* reactant complex of the gas-phase protolysis Si(CH3)3(N(CH3)2) + HCOOH → Si(CH3)2(N(CH3)2)(OCHO) + CH4, 2S+1 = 1: ωB97X-D3(BJ) hydrogen–carbon distance for the bond that the reaction forms 3.21 Å, Mayer bond order of the new H–C bond made by the reaction 0.00
* antipolar HfO2 (orthorhombic, Pbca, No. 61) with cation-site occupancies of 3.12% La and 3.12% Sc and a compensating O-site vacancy fraction of 1.56%, fully relaxed, single Hf30LaScO63 SQS: HSE06 on r2SCAN+rVV10 geometries (remark: not checked against measurements) relative energy with respect to the ferroelectric Pca2_1 phase -12.9 meV per formula unit
* amorphous In-Zn-O with In:Zn = 1:3, In atom (neighbours O at 2.07, 2.07, 2.16, 2.22 and 2.35 Å; nearest metal Zn at 3.16 Å; 4.99 Å from the defect) at an O vacancy (charge +1; the missing O was bonded to 2 In and 2 Zn; nearest metals Zn at 1.8 Å, In at 2.1 Å, Zn at 2.2 Å, In at 2.9 Å and Zn at 3.0 Å): HSE06 on r2SCAN geometries (remark: not checked against measurements; a learned potential made the glass; it may ionize in a larger cell; this method's Ga and In couplings were 30 to 70% too small in two measured radicals; the isotropic part lacks core polarization; this form is never the stable one in HSE06) a_iso(¹¹⁵In) 40.5 MHz, smallest-magnitude eigenvalue of the In-115 hyperfine matrix 37.9 MHz, middle eigenvalue of the In-115 hyperfine matrix (ordered by magnitude) 38.2 MHz, ¹¹⁵In hyperfine interaction along the principal axis of strongest coupling 45.4 MHz
* beta-gallium(III) oxide (space group C2/m), missing Ga atom (v_Ga), 4-fold O-coordinated Ga site, mean distance 1.84 Å, total magnetic moment 2 μB for q = -1 and 1 μB for q = -2, metastable configuration for q = -1: DD-r2SCAN (remark: one charge is never the lowest (negative U); such values missed their lab check) vertical PL energy, conduction band electron captured by the defect at q = -1 1.76 eV, vertical electron photoionization energy of the defect in charge state -2 4.57 eV
* clean TiN(100), full inhibitor layer of 1-octanethiol (bound by OctSH → C8H17S* + ½ H2), 1.78 nm² supercell, coverage of 5.6 molecules/nm²: RPBE//r2SCAN+rVV10 (remark: r2SCAN+rVV10 missed its lab check on layers' densities and losses; the layer may not be full) layer-averaged reaction energy per molecule 0.43 eV, ΔE_rxn for re-adsorbing the most weakly bound molecule 2.59 eV
* the reaction NH2NH* → NHNH* + H* on N-terminated ε-TaN(10-11): harmonic transition-state theory on RPBE//rev-vdW-DF2 log10 kf(200 °C) in s⁻¹ 8.5, log10 kf(300 °C) in s⁻¹ 9.3, log10 kf(400 °C) in s⁻¹ 9.8, log10 of the reverse rate constant in s⁻¹ at 300 °C, per site at unit coverages -4.8
* interstitial H atom in the vicinity of the a-HfO2/a-InGaZn4O7 interface, site in a-InGaZn4O7 at 6.4 Å from interface no. 2, bound to 1 O in the +1 state and to 1 Ga in the -1 state: HSE06 (remark: one site in one model; a metastable level; the glass itself may hold the carrier; this method missed its lab check) (0/-1) charge transition level above the a-InGaZn4O7 VBM 1.62 eV, Ec − E(0/-1), amorphous InGaZn4O7 0.85 eV, (0/-1) charge transition level above the a-HfO2 VBM 1.66 eV, Ec − E(0/-1), amorphous HfO2 3.90 eV
* As dangling bond (backed by two Ga and one As) near the interface of Al2O3 on As-terminated GaAs(001), 1.6 Å into the GaAs from interface 2, the lower As-terminated (001) face of GaAs against Al2O3, total charge 0, reaction: As• + H2 → As-H + H: LC-ωPBE (remark: one path at one site in one model; the bonds that change differ from those named; the released atom ends up bonded, not free; not checked against measurements) reverse reaction barrier 0.80 eV
* W (110), bare, MoCl5 adsorbed on a full inhibitor layer of C6H6 (bound by C6H6 → C6H5* + ½ H2; 2.7 per nm²), less one molecule per cell,, supercell area of 1.48 nm²: rev-vdW-DF2//r2SCAN+rVV10 (remark: not checked against measurements; its electronic state is in doubt) molecular ΔE_ads (negative for binding) -5.43 eV
* the Σ51 (117)[1-10] symmetric tilt grain boundary in bcc Mo: PBEsol (remark: not checked against measurements) work of separation of the interface 5.01 J/m2
* isolated neutral S–Ge atom pair, ΔE = E_pair − ΣE_atom, lowest electronic state identified: scalar-relativistic CCSD(T) (remark: not checked against measurements) pair interaction energy at an interatomic distance of 0.5 Å 1013.2 eV, pair interaction energy at an interatomic distance of 0.6 Å 560.2 eV, pair interaction energy at an interatomic distance of 0.7 Å 316.8 eV, pair interaction energy at an interatomic distance of 0.8 Å 190.6 eV, pair interaction energy at an interatomic distance of 0.9 Å 120.6 eV, pair interaction energy at an interatomic distance of 1 Å 78.12 eV
* monoclinic HfO2(-111) hydroxylated to 2.3 bridged and 2.3 terminal OH groups/nm², surface Hf atom (bonded to 6 O, and to Cl of the adsorbate; 2.0 Å below the adsorbate-free surface's top heavy atom) beside reacted SiMe3Cl (split into C3H9Si (on O) and Cl (on Hf)), θ = 0.76 nm⁻²: PBEsol ΔSCF on r2SCAN+rVV10 geometries (remark: its lab check passed, but had no case like this; other products may be lower; less sure for a transition metal in a compound) Hf 4f7/2 core-level shift with respect to the substrate line 0.08 eV
* reaction NiCp2* → Ni(Cp)* + (Cp)* on Ni-terminated δ-Ni2Si(100) (axes b < a < c) precovered with 6.4 CH3 per nm², A = 1.57 nm²: RPBE//rev-vdW-DF2 (remark: a lower path may have been missed; DFT didn't follow the whole path) transition-state energy relative to the gas-phase reactant 2.52 eV
* Al–Cl bond scission on Al-terminated Al3Ti(110) (*Al(N(CH3)2)Cl2 → *Al(N(CH3)2)Cl + *Cl): harmonic transition-state theory on RPBE//rev-vdW-DF2 log10 kf(200 °C) in s⁻¹ 10.6, log10 kf(300 °C) in s⁻¹ 11.0, log10 kf(400 °C) in s⁻¹ 11.3, log10 of the reverse rate constant in s⁻¹ at 300 °C, per site at unit coverages 11.2, reactive sticking coefficient at 300 °C (log10) 0.0
* bare TiSi2 (001) substrate (C54 phase), Si atom (in SiH2; bonded to 2 H, and to 2 Si and Ti of the surface) of reacted SiH2I2 (split into SiH2 (on Si and Ti) and 2 × I (on Ti)), θ = 0.64 nm⁻²: r2SCAN on r2SCAN+rVV10 geometries (remark: the thin slab distorts; the surface is metastable, as it has a lower form; other products may be lower) ground-state q_Bader(Si) 0.80 e, atoms-in-molecules (AIM) charge on Si with the core vacancy present and its charge counted -0.36 e, extra electrons in the adsorbate's Bader volumes with the core hole relative to the ground state (overestimate of charge transfer) 1.56
* InGaZnO4 (IGZO) (space group P2/m), N substituting for O complexed with N substituting for O (N_O–N_O), cations ordered, energetically most favourable configuration at each charge: r2SCAN (remark: the supercell may bias an open shell's anisotropy; not checked against measurements) P_min (q = +1, EF at VBM), lowest principal value of the elastic dipole tensor Pij (P > 0 for expansion) -5.9 eV, elastic dipole P_mid (intermediate eigenvalue, positive for outward expansion of the crystal), charge +1, EF = VBM -0.9 eV, P1 in the +1 charge state for EF = Ev (elastic dipole principal values ordered P1 ≥ P2 ≥ P3, positive for dilatation of the crystal) 16.3 eV
* scission of surface-bound CH3N(C)CH2CH2N into surface-bound CH3NCH2CH2N and a carbon adatom on the Al/Ni termination of NiAl(110): rev-vdW-DF2 (remark: not checked against measurements) reaction energy E_rxn, non-interacting separate adsorbates 0.14 eV
* monoclinic arsenic selenide (space group P2_1/c), Mg substituting for As (Mg_As), 4e Wyckoff site, 3 Se neighbours, mean distance 2.42 Å: r2SCAN+rVV10 QTAIM charge of the Mg atom with the defect in the +3 charge state 1.65 e, QTAIM charge of the Mg atom with the defect in the +1 charge state 1.66 e, QTAIM charge of the Mg atom with the defect in the -1 charge state 1.64 e
* gas-phase abstraction reaction of H atoms with MoOF4 to give MoOF3 and HF: PBE0-D3(BJ) on a saddle from the learned potential OrbMol-v2 (remark: not checked against measurements; DFT didn't confirm this saddle) E_elec(TS) − E_elec(separated reactants) on the doublet surface 63.7 kJ/mol
* the reaction NH2* + O* → NH* + OH* on Ni(111): rev-vdW-DF2 (remark: this method missed its lab check) activation energy relative to the separately adsorbed reactants 1.00 eV
* the aqueous oxidation of the Si-Si bond of Si(OH)3-SiH3 (a cluster model of silicon) by Br2, 3 further explicit waters, etchant at 1 mol/L, one-step oxidation: r2SCAN-D4/SMD//B3LYP-D4 (remark: this method missed its lab check; the change with temperature is unreliable) per-bond log10 TST rate (rate in s⁻¹) for 1 M etchant at T = 80 °C 5.6
* TaSi2 (space group P6222), dissolved Pt, rich limits set by the pure elements or spontaneous vacancies, ignoring other compounds: RPBE on r2SCAN geometries (remark: the same calculation in r2SCAN missed its lab check) Ta-rich equilibrium activation enthalpy of diffusion via V_Si, with its most stable site as the zero of energy 2.00 eV, activation energy for Si-vacancy-mediated diffusion at equilibrium under Si-rich conditions, referenced to the most stable site 2.67 eV
* non-crystalline HfSiO4, reaction Hf-O + HCl → Hf-Cl + H-O of one molecule with one Hf-O bond, for one reaction site picked to give a low-energy transition state, where O joining 1 Si and 1 Hf at 109° is displaced from Hf bonded to 5 O, breaking a 1.99 Å bond: PBE0-D3(BJ) on r2SCAN+rVV10 geometries (remark: a learned potential made the glass) computed band gap Eg at Γ of the pristine host (no molecule present) 6.72 eV, computed Γ-point band gap of the supercell in the pre-reaction complex 6.75 eV
* aqueous oxidation of the Si-B bond of SiH2(OH)-BH3⁻ (a cluster model of boron-doped silicon) by HO2⁻, concerted oxidation with 3 additional explicit waters, etchant concentration 1 mol L⁻¹: DLPNO-CCSD(T)/CBS//B3LYP-D4 plus ωB97M-V/SMD solvation (remark: this method missed its lab check; continuum solvation is poor at so high a charge) Δ‡G at 25 °C (greatest increase from the reactants or any preceding local minimum) 76.1 kJ/mol, per-bond log10 TST rate (rate in s⁻¹) for 1 M etchant at T = 25 °C -0.5
* N DB with two Si back bonds and one Ga back bond near the Si3N4/GaN interfaces on the polar faces, 1.5 Å into the amorphous Si3N4 from interface 1, the Ga face, (0001), of GaN against Si3N4, total charge 0, reaction: N• + H2 → N-H + H: r2SCAN (remark: one path at one site in one model; the released atom ends up bonded, not free; only H's modes are counted; not checked against measurements) forward-barrier shift from zero-point motion with hydrogen -0.131 eV, zero-point correction to the forward migration or reaction barrier for ²H -0.093 eV, ZPE correction to the reverse activation energy (H) -0.210 eV, ZPE(transition state) − ZPE(final state) for deuterium -0.149 eV, zero-point energy correction to the reaction energy, with hydrogen 0.079 eV, ΔE_ZPE (reaction, D) 0.056 eV
* an O vacancy holding one H in amorphous In-Ga oxide (In:Ga = 1:5), 24 sampled sites that can trap electrons, Fermi level at the conduction band minimum: r2SCAN (remark: a learned potential made the glass; not checked against measurements) percentage of sites with q = +1 as the lowest-energy charge state 96 %, percentage of sites with q = -1 as the lowest-energy charge state 4 %
* amorphous Si2N2O, reaction Si-O + HCl → Si-Cl + H-O of one molecule with one Si-O bond, at one 1.63 Å bond picked for a low transition state and for a low product, with the attacked Si bonded to 3 O and 1 N, and the leaving O to 2 Si at an angle of 120° to the bond: PBE0-D3(BJ) on r2SCAN+rVV10 geometries (remark: barely checked against measurements; a learned potential made the glass; probably about 0.2 eV too low, to judge by coupled cluster on molecules; the attacked bond doesn't fully break) energy of the activated complex relative to the free gas and the bare glass 0.33 eV, barrier to reaction from the molecule's energetically most favourable state beside the bond 0.40 eV
* dissociation of adsorbed Mo(NH2)Br into adsorbed Mo(NH2) and Br on Mo/N-terminated β-Mo2N(001): harmonic transition-state theory on optB88-vdW//rev-vdW-DF2 (remark: the same calculation in rev-vdW-DF2 missed its lab check on barriers; the program warned about an electronic state) log10 kf(200 °C) in s⁻¹ 6.4, log10 kf(300 °C) in s⁻¹ 7.5, log10 kf(400 °C) in s⁻¹ 8.3
* hydroxylated (-111) face of monoclinic-phase ZrO2 bearing 4.5 bridging OH groups per square nanometer, Cl atom (in Cl2HSi; bonded to Si) of reacted SiHCl3 (split into Cl2HSi (on O and Zr) and Cl (on Zr)), θ = 0.75 nm⁻²: PBEsol ΔSCF on r2SCAN+rVV10 geometries (remark: its lab check passed, but had no case like this; other products may be lower) Cl 2p3/2 binding energy (referenced to the vacuum level of the adsorbate-free surface, calibrated to one measured line) 203.18 eV
* [Au(CH3N5)(OH)(H2O)2]²⁺ in aqueous solution, square planar, singlet, ligand bound by 1 ring N, protonated at ring N; ligand, in any protonation state: 5-aminotetrazolate: B3LYP-D4/C-PCM with no outer waters r(O–H) for the most positive H 0.979 Å, ZPE correction 345.9 kJ/mol, coordination number of gold 4
* wet-chemical oxidation of the Ge-H bond in a GeH2(SiH3)-H cluster representing SiGe by aqueous HO2⁻, concerted oxidation with 3 additional explicit waters, etchant concentration 1 mol L⁻¹: r2SCAN-D4/SMD//B3LYP-D4 (remark: this method missed its lab check) free energy of the pre-reaction complex with respect to the isolated reactants at 25 °C 30.7 kJ/mol, G(TS) − G(separated reactants) at 25 °C for forming Ge-O and H-O while breaking Ge-H and O-O 81.8 kJ/mol, G_rel of the product complex (25 °C, reference: infinitely separated reactants) -335.1 kJ/mol
* Ge-H bond scission by HF in Ge(GeH3)(OH)2-H (a Ge model cluster) in water, with 3 extra explicit water molecules and 1 M etchant, via an associative route: r2SCAN-D4/SMD//B3LYP-D4 (remark: this method missed its lab check; the change with temperature is unreliable; ωB97M-V's barriers for Ge and SiGe are far above those from measured etch rates) per-bond log10 TST rate (rate in s⁻¹) for 1 M etchant at T = 80 °C -2.4